Calculated properties

GeZn3O4 in P4/mmm, no. 123 was studied in HSE06, where its calculated Eg equals 0.00 eV.